[r²SCAN] amorphous InGaZnO4 (cooled at 270 K/ps), Zn atom (neighbours O at 1.93, 1.94, 2.03 and 2.19 Å; nearest metal Ga at 2.87 Å; 2.46 Å from the defect) at an O vacancy (charge +1; the missing O was bonded to 1 In and 3 Zn; nearest metals In at 1.8 Å, Zn at 2.2 Å, Zn at 2.4 Å, Zn at 2.5 Å and Ga at 3.5 Å) (remark: not checked against measurements; a learned potential made the glass; it may ionize in a larger cell; the isotropic part lacks core polarization; this form is never the stable one in HSE06): contact hyperfine coupling to the Zn-67 nucleus = 23.8 MHz, ⁶⁷Zn HFC tensor principal value of least magnitude = 20.3 MHz, ⁶⁷Zn hyperfine principal value (intermediate in magnitude) = 22.2 MHz, largest-magnitude principal value of the ⁶⁷Zn hyperfine tensor = 29.0 MHz
[HSE06 on r2SCAN geometries] amorphous gallium-zinc oxide (1:1 Ga:Zn), Zn atom (neighbours O at 2.02, 2.02, 2.08, 2.10 and 2.12 Å; nearest metal Ga at 2.90 Å; 4.94 Å from the defect) at an O vacancy (charge +1; the missing O was bonded to 2 Ga and 1 Zn; nearest metals Ga at 1.6 Å, Ga at 1.8 Å, Zn at 2.5 Å, Ga at 3.0 Å and Zn at 3.3 Å) (remark: not checked against measurements; a learned potential made the glass; the isotropic part lacks core polarization; this form is never the stable one in HSE06): contact hyperfine coupling to the Zn-67 nucleus = 7.6 MHz, ⁶⁷Zn HFC tensor principal value of least magnitude = 6.8 MHz, ⁶⁷Zn hyperfine principal value (intermediate in magnitude) = 7.3 MHz, largest-magnitude principal value of the ⁶⁷Zn hyperfine tensor = 8.8 MHz
[HSE06 on r2SCAN geometries] amorphous In-Zn oxide (In:Zn = 1:5), Zn atom (neighbours O at 1.90, 1.96 and 1.96 Å; nearest metal Zn at 2.69 Å; 2.03 Å from the defect) at an O vacancy (charge +1; the missing O was bonded to 4 Zn; nearest metals Zn at 1.8 Å, Zn at 1.9 Å, Zn at 2.0 Å, Zn at 2.5 Å and Zn at 3.2 Å) (remark: not checked against measurements; a learned potential made the glass; the isotropic part lacks core polarization; this form is never the stable one in HSE06): contact hyperfine coupling to the Zn-67 nucleus = 102 MHz, ⁶⁷Zn HFC tensor principal value of least magnitude = 94.0 MHz, ⁶⁷Zn hyperfine principal value (intermediate in magnitude) = 97.0 MHz, largest-magnitude principal value of the ⁶⁷Zn hyperfine tensor = 115 MHz
[HSE06 on r2SCAN geometries] In-Ga-Zn oxide (amorphous, 1:3:6 metal atomic ratio), Zn atom (neighbours O at 1.93, 1.95, 1.98 and 2.16 Å; nearest metal Ga at 2.76 Å; 4.8 Å from the defect) at an O vacancy (charge +1; the missing O was bonded to 2 Ga and 2 Zn; nearest metals Ga at 1.8 Å, Zn at 2.2 Å, Zn at 2.4 Å, Ga at 3.0 Å and Zn at 3.1 Å) (remark: not checked against measurements; a learned potential made the glass; it may ionize in a larger cell; the isotropic part lacks core polarization; this form is never the stable one in HSE06): contact hyperfine coupling to the Zn-67 nucleus = 31.8 MHz, ⁶⁷Zn HFC tensor principal value of least magnitude = 30.3 MHz, ⁶⁷Zn hyperfine principal value (intermediate in magnitude) = 31.2 MHz, largest-magnitude principal value of the ⁶⁷Zn hyperfine tensor = 34.0 MHz
[LAK on r2SCAN geometries] amorphous gallium-zinc oxide (1:2 Ga:Zn), Zn atom (neighbours O at 1.93, 1.97 and 2.02 Å; H at 2.25 Å; nearest metal Zn at 2.89 Å; 2.18 Å from the defect) at an O vacancy holding one H (charge 0; as H on metal; the missing O was bonded to 1 Ga and 3 Zn; nearest metals Ga at 1.8 Å, Zn at 2.1 Å, Zn at 2.2 Å, Zn at 3.0 Å and Ga at 3.3 Å) (remark: not checked against measurements; a learned potential made the glass; the isotropic part lacks core polarization; this form is never the stable one in HSE06): contact hyperfine coupling to the Zn-67 nucleus = 66.6 MHz, ⁶⁷Zn HFC tensor principal value of least magnitude = 60.6 MHz, ⁶⁷Zn hyperfine principal value (intermediate in magnitude) = 66.0 MHz, largest-magnitude principal value of the ⁶⁷Zn hyperfine tensor = 73.2 MHz
[LAK on r2SCAN geometries] amorphous gallium-zinc oxide (1:5 Ga:Zn), Zn atom (neighbours O at 1.96, 1.99, 2.00 and 2.02 Å; nearest metal Ga at 2.94 Å; 4.1 Å from the defect) at interstitial H (charge 0; as H on metal; nearest metals Zn at 1.7 Å, Zn at 1.7 Å, Zn at 2.4 Å, Ga at 3.0 Å and Ga at 3.3 Å) (remark: a learned potential made the glass; the isotropic part lacks core polarization; this form is never the stable one in HSE06): contact hyperfine coupling to the Zn-67 nucleus = -7.9 MHz, ⁶⁷Zn HFC tensor principal value of least magnitude = -6.4 MHz, ⁶⁷Zn hyperfine principal value (intermediate in magnitude) = -7.7 MHz, largest-magnitude principal value of the ⁶⁷Zn hyperfine tensor = -9.8 MHz
[LAK on r2SCAN geometries] In-Ga-Zn oxide (amorphous, 1:1:2 metal atomic ratio), Zn atom (neighbours O at 1.88, 1.90 and 1.99 Å; nearest metal Zn at 2.75 Å; 2.03 Å from the defect) at an O vacancy (charge +1; the missing O was bonded to 2 In and 2 Zn; nearest metals In at 2.0 Å, Zn at 2.0 Å, In at 2.5 Å, Zn at 2.6 Å and Zn at 3.5 Å) (remark: not checked against measurements; a learned potential made the glass; the isotropic part lacks core polarization; this form is never the stable one in HSE06): contact hyperfine coupling to the Zn-67 nucleus = -21.6 MHz, ⁶⁷Zn HFC tensor principal value of least magnitude = -12.3 MHz, ⁶⁷Zn hyperfine principal value (intermediate in magnitude) = -23.4 MHz, largest-magnitude principal value of the ⁶⁷Zn hyperfine tensor = -29.1 MHz